Computed values

SnV$_2$ (space group I4/mmm, no. 139) | r²SCAN+SOC | cell volume per atom 16 Å³ per atom